First-principles data

We ran transition-state theory on rev-vdW-DF2//r2SCAN+rVV10 on the etch step *ReCl3 + *Cl → ReCl4(g) (the Re is an adatom, and takes Cl from the terrace) on Re(0001) with its terrace covered by 3.8 Cl per nm² (lateral cell area of 1.05 nm²) (remark: not checked against measurements; a higher saddle may lie on the way; a structure isn't fully relaxed; the path was followed in a higher electronic state; the products lie above the transition state) and found that its log10 of the rate constant of crossing the barrier in s⁻¹ (25 °C) is 0.8, its log10 of the rate constant of crossing the barrier in s⁻¹ (250 °C) is 6.0 and its log10 of the rate constant of crossing the barrier in s⁻¹ (600 °C) is 8.8. We ran transition-state theory on RPBE//r2SCAN+rVV10 on the reaction SiHCl2* → SiCl2* + H* (decomposition of an adsorbed fragment; the group's H moves to a surface Si atom that is three or more bonds from its site, and its Si atom bonds to a surface Si atom that is two bonds from its site) at the two atoms of one dimer (Si-SiHCl2 and Si-H) on otherwise bare Si(001)-(2×1) (2.36 nm² slab cell) (remark: r2SCAN+rVV10 missed its lab check on barriers; a lower path may exist) and found that its log10 of the rate constant of crossing the barrier in s⁻¹ (from the start of the path, 400 °C) is 1.4, its log10 of the rate constant of crossing the barrier in s⁻¹ (from the start of the path, 600 °C) is 3.9, its log10 of the rate constant of crossing the barrier in s⁻¹ (from the start of the path, 800 °C) is 5.4 and its log10 of the rate constant of crossing the barrier in s⁻¹ (from the start of the path, 1000 °C) is 6.5.